First-principles data

Compound	Space group	Case	lab value	Method	Remark	Result
Pt2NiGe	Fmmm	-	-	r2SCAN	-	calculated E_g 0.00 eV
TiCo4Cu	F-43m	with the lattice vectors of TiCo4Pt	-	PBEsol	doubtful	stiffness matrix element C44 84.39 GPa; largest on-site spin moment 1.289 μB; Poisson's ratio (Hill) 0.300; speed of sound (longitudinal, polycrystalline) 5.652 km/s; polycrystalline shear wave velocity 3.020 km/s; elastic-constant Debye temperature T_D 439.6 K
SrNiF6	R-3	-	-	LDA+U	-	stiffness matrix element C11 99.72 GPa; stiffness matrix element C12 65.09 GPa; stiffness matrix element C13 43.14 GPa; stiffness matrix element C33 97.54 GPa; stiffness matrix element C44 21.30 GPa
Ba2HfOS3	Immm	-	-	r2SCAN	-	arithmetic mean of the Voigt and Reuss shear moduli 39.31 GPa; VRH Young's modulus 100.4 GPa; Poisson's ratio (Hill) 0.277; speed of sound (longitudinal, polycrystalline) 4.788 km/s; polycrystalline shear wave velocity 2.659 km/s
FePd3	Pmmn	ferromagnetic alignment	FePd3 (Cu3Au type (L1_2), Pm-3m): saturation moment per atom = 0.975 μB	SOGGA	-	total magnetic moment per atom 1.06 μB per atom
ZrS3	P21/m	-2.25% uniaxial strain parallel to [001]	-	GFN1-xTB (tight binding)	doubtful: it relaxed to a cell whose proportions differ from the given one's by over 8%	V/N 18.8 Å³ per atom
URhGa5	P4/mmm	+2.4% uniaxial strain along [100]	unstrained URhGa5 (HoGa5Co type, P4/mmm): a = 4.299, c = 6.8 Å	r2SCAN	-	lattice constant c 6.665 angstrom; ρ 9.139 g/cm3; mean NN distance 2.653 angstrom; minimum first-shell distance around U 2.925 angstrom; longest U–neighbour distance in the first coordination sphere 3.332 angstrom; mean lateral strain ε_lat -0.453 %
Ti5Nb4Al	P4/mmm	-	-	PBEsol+DMFT	-	max. long-lived d moment (PM state) 0.316 μB; maximum equal-time d-shell moment 1.794 μB; quasi-particle mass in units of the bare band mass 1.195
Ag7Al	Fm-3m	-	-	PET-OMAD-S (machine-learned potential)	-	bulk modulus 113 GPa
HfTiPd2Ge4	P4mm	with the lattice vectors of HfTiNi2Ge4	-	PBEsol	-	density of states N(E) averaged over approximately E_F ± 0.2 eV 0.492 states/eV per atom; arithmetic mean of the Voigt and Reuss shear moduli 86.94 GPa; VRH Young's modulus 226.4 GPa; stiffness matrix element C11 277.1 GPa; stiffness matrix element C12 178.5 GPa; stiffness matrix element C13 133.7 GPa
MgPbZn2Te4	Amm2	-	-	PET-MAD-S 1.6 (machine-learned potential)	-	lowest ω_opt(Γ) (< 0 if imaginary) 26.54 1/cm
Y5NiSe4	I4/m	(001) in-plane biaxial strain of +2.4%	-	r2SCAN+rVV10	-	V/N 24.5 Å³ per atom
MoMnIr2	P4/mmm	-	-	r2SCAN	doubtful	formation energy per atom -0.29 eV per atom
Hf2ZnAl	Pmmm	-	-	PBEsol	-	density of states N(E) averaged over approximately E_F ± 0.2 eV 0.694 states/eV per atom; mean Fermi speed 3.563 10⁵ m/s; arithmetic mean of the Voigt and Reuss shear moduli 52.51 GPa; VRH Young's modulus 137.1 GPa; Poisson's ratio (Hill) 0.305; speed of sound (longitudinal, polycrystalline) 4.224 km/s
Y8Te3	R-3m	-	-	PET-MAD-S 1.6 (machine-learned potential)	-	V/N 32.3 Å³ per atom
CaTaN2	I41/amd	-	-	PBEsol	-	density of states N(E) averaged over approximately E_F ± 0.2 eV 0.300 states/eV per atom; arithmetic mean of the Voigt and Reuss shear moduli 127.0 GPa; VRH Young's modulus 317.3 GPa; stiffness matrix element C11 439.3 GPa; stiffness matrix element C12 108.0 GPa; stiffness matrix element C13 80.77 GPa
FeCo3	P4/mmm	with the lattice vectors of FeRu3	-	HSE06	-	total magnetic moment per atom 1.34 μB per atom
Fe3Al2Si4	Cmcm	-	-	PET-OMat-S (machine-learned potential)	-	formation energy per atom -0.42 eV per atom
Rb3NbSe3Te	R3m	-	-	DD-RSH-CAM	-	calculated E_g 3.37 eV
TaW7	I4/mmm	-	-	HSE06	-	stiffness matrix element C33 560.6 GPa; stiffness matrix element C44 141.0 GPa; Poisson's ratio (Hill) 0.287; speed of sound (longitudinal, polycrystalline) 5.255 km/s; polycrystalline shear wave velocity 2.874 km/s; elastic-constant Debye temperature T_D 378.4 K
ordered Hg0.6Cd0.4S	R3m	-	-	HSE06	doubtful: it includes the strain energy of another functional's geometry	formation energy per atom -0.28 eV per atom
Cd2In3MnS8	R-3m	-	-	MS2	-	total magnetic moment per atom 0.29 μB per atom
MgZrZn	P4/nmm	+3% [100]/[001] shear strain	-	SOGGA11	-	density of states N(E) averaged over approximately E_F ± 0.2 eV 0.611 states/eV per atom; ΔE vs. the undeformed cell 2.893 meV atom⁻¹; stress in shear 1.447 GPa
AuAl	P21/m	-	AuAl (phase not stated): formation enthalpy = -77.4 kJ/mol (assumed ordered)	r2SCAN	-	formation energy per atom -0.41 eV per atom
Sc2Hf2CoIrCu2	P-4m2	(100) in-plane biaxial strain of +4.5%	-	PET-OMat-S (machine-learned potential)	-	V/N 17.5 Å³ per atom
Mn5Co	P-62m	-	-	LDA (VWN)	-	calculated E_g 0.00 eV
MnCo2Pt8	C2/m	with the lattice vectors of MnCo2Ni8	-	PBEsol+DMFT	-	max. long-lived d moment (PM state) 1.643 μB; maximum equal-time d-shell moment 2.460 μB; quasi-particle mass in units of the bare band mass 1.736
UPdSb2	P4/nmm	-	-	LDA	-	density of states N(E) averaged over approximately E_F ± 0.4 eV 1.854 states/eV per atom; largest on-site spin moment 1.711 μB
GdPtPO	P4/nmm	-	-	PBEsol	-	R(589 nm) 22.96 %; optical constant n at 589 nm 2.757; Im(ñ) at 589 nm 0.445; optical constant n at 193 nm 2.193; Im(ñ) at 193 nm 1.529
Ag2TeI6	R-3	-	-	LDA	-	calculated E_g 1.14 eV
Zr3Rh2PdAl3	P-62m	-	-	LDA	doubtful: it includes the strain energy of another functional's geometry	formation energy per atom -0.86 eV per atom
C10H34N4Na2O22P4	P-1	-	-	TASK	-	calculated E_g 5.19 eV